Ba2TiTaO6 [P4/mmm] was studied in r2SCAN, where its mass per unit volume equals 7.466 g/cc, its mean NN distance equals 2.173 Å, its cell length a equals 4.051 Å, its c equals 8.127 Å and its avg. NN distance at the Ba site (12 neighbors) equals 2.869 Å.

AlVC2 [R3m] was studied in PET-OMat-S (machine-learned potential), where its compression modulus equals 164 GPa.

Bi2TeSe [P3m1] (-4.5% strain along [1-100], no Poisson relaxation) was studied in PBE+D3(BJ), where its strain energy equals 17.50 meV/atom and its tension-positive uniaxial stress equals -4.144 GPa.

Within PBEsol, AgCu3As4S4 [Pm] is found to have a volume of 19.9 Å3/atom.

NbWMo2S8 [P3m1] (biaxial ε_∥ = +2.25%, (0001) plane) was studied in PBE+D3(BJ), where its strain energy equals 14.20 meV/atom and its mean in-plane stress (negative in compression) equals 5.740 GPa.

GeSc4Te7 [P-3m1] was studied in LDA (VWN), where its calculated E_g (direct) equals 0.963 eV.

Within r2SCAN, ThCo2H2 [P6/mmm] is found to have a mass per unit volume of 10.55 g/cc, a mean NN distance of 1.942 Å, a cell length a of 4.188 Å, a c of 3.647 Å and an avg. NN distance at the Co site (2 neighbors) of 1.824 Å.

YZn5 [P6/mmm] (constrained to the YNi5 lattice) was studied in PBEsol, where its mean NN distance equals 2.458 Å and its mean distance between the Zn site and its first-shell neighbors equals 2.397 Å.